{"formula": "K3ScTa2O9", "sg": "P-3m1", "xc": "AM05", "electronic density of states near the Fermi level (within about 0.4 eV) [states/eV per atom]": 0.574}
{"formula": "CuTi2Bi3", "sg": "P-4m2", "case": "neutral Bi-on-Ti antisite, 24-atom cell", "xc": "BLYP", "electronic density of states near the Fermi level (within about 0.4 eV) [states/eV per atom]": 0.693}
{"formula": "α-SrCN2", "sg": "Pnma", "case": "As substituting for N (site 1 of 2), 1 in 16", "xc": "DFT-HSE06", "lattice parameter along the a axis [angstrom]": 12.90, "unit cell dimension b [angstrom]": 4.021, "unit-cell edge length c [angstrom]": 5.405, "⟨d_NN⟩ at the dopant site [angstrom]": 1.775, "volume change per atom [%]": 4.508}
{"formula": "Ga₂PAs", "case": "(010) surface slab, ~14 Å thick ({11-20} of the parent hexagonal lattice)", "xc": "DFT-r2SCAN", "electron affinity χ [eV]": 4.32}
{"formula": "Al₂MnGe", "case": "(001) surface slab, thickness ≈ 8 Å, indices referred to the ordered cell, Tl substituted for the outermost Al", "xc": "DFT-HSE06", "net magnetization [μB/atom]": 0.86}
{"formula": "Zn₂HgMgSe₄", "sg": "I4̄2m", "xc": "evGW0@r2SCAN", "computed VBM–CBM gap [eV]": 2.13}
{"formula": "Hf₂CN(001) surface", "sg": "I4₁/amd", "case": "9.1 Å slab", "xc": "r2SCAN+D3(BJ)-ATM", "electronic density of states near the Fermi level (within about 0.2 eV) [states/eV per atom]": 0.153}
{"formula": "Ni₂La₂AsP", "sg": "P6̄m2", "case": "neutral vacancy on the Ni sublattice (VNi) (next to 3 As), periodic cell with 24 atoms", "xc": "vdW-DF-cx", "electronic density of states near the Fermi level (within about 0.4 eV) [states/eV per atom]": 0.553}